Computed values

Calculations on Ag2In (P6_3/mmc, no. 194) with PBE yield a crystallographic density Dx of 9.314 g/cc, a mean nearest-neighbour distance of 2.832 Å, an a of 4.819 Å, a unit-cell edge length c of 5.861 Å and a mean radius of the first coordination shell around the silver site of 3.067 Å.
With PBEsol, we obtain for TaNb2N3 (Amm2, no. 38) (+2% [100] uniaxial strain) a D(E) averaged from about 0.4 eV below to about 0.4 eV above EF of 0.192 states/eV per atom.
Calculations on SiGe (Imm2, no. 44) with PBEsol yield a heat of formation of 0.01 eV/atom.
Calculations on InAl4P2As3 (R3m, no. 160) (+2% uniaxial deformation along [0001], cell otherwise fixed) with PBE+D3(BJ) yield an average electron effective mass of 0.36 m0.
With PBE0, we obtain for YLuO3 (R3c, no. 161) (-0.75% [11-20] uniaxial strain) a calculated smallest valence-to-conduction band gap at the same k-point of 6.841 eV.
With PBE, we obtain for kappa-carbide Fe3AlC a D(E) averaged from about 0.2 eV below to about 0.2 eV above EF of 0.977 states/eV per atom, a spin polarization around the Fermi energy of -51.19 % and a largest atomic spin magnetic moment of 1.019 Bohr magnetons.
Calculations on ZnNi2O4 (Imma) (-2.25% uniaxial strain along [100]) with PBEsol yield a D(E) averaged from about 0.4 eV below to about 0.4 eV above EF of 0.542 states/eV per atom, a spin polarization around the Fermi energy of 12.54 %, a largest atomic spin magnetic moment of 0.980 Bohr magnetons, an energy relative to the unstrained structure of 2.221 meV/atom and an applied uniaxial stress (σ > 0 for tension) of -3.450 GPa.
Calculations on PbTiS3 (Pm-3m) (at 1.5 GPa) with r2SCAN yield a D(E) averaged from about 0.2 eV below to about 0.2 eV above EF of 0.213 states/eV per atom.
Calculations on HfTi4S3Se7 (P3m1, no. 156) (biaxial ε∥ = +1.2%, (0001) plane) with PBE+D3(BJ) yield an energy relative to the unstrained structure of 2.046 meV/atom and a mean in-plane stress (negative in compression) of 1.631 GPa.
With PBE, we obtain for Cd4SSe2Te (Pm, no. 6) (-0.75% [010] uniaxial strain) an energy relative to the unstrained structure of 0.285 meV/atom and an applied uniaxial stress (σ > 0 for tension) of -0.310 GPa.
Calculations on BiTaO4 (Cmmm) with GW (G0W0@PBE) yield a calculated bandgap energy of 2.56 eV. Experimentally, BiTaO4 (phase not stated) has a band gap of 2.6 eV.
With r2SCAN, we obtain for Pb3Si5 (Pmm2, no. 25) (-1% [100] uniaxial strain) a volume per atom of 26.8 A^3/atom.
With rigid-ion Morse (force field), we obtain for SrAl2ZrO6 (R32, no. 155) (remark: without LO-TO splitting) a highest Γ-point phonon frequency of 903 cm^-1.
With PET-OMat-S (machine-learned potential), we obtain for Ge3As4 (P63/m) a heat of formation of 0.19 eV/atom.
Calculations on Ba2BiTaO6 (R-3, no. 148) (biaxial ε∥ = -2%, (0001) plane) with PBE yield an out-of-plane strain ε⊥ for the (0001) orientation of 2.240 %.
Calculations on Sc5RuN6 (P-3m1, no. 164) with PBEsol yield a D(E) averaged from about 0.4 eV below to about 0.4 eV above EF of 0.282 states/eV per atom.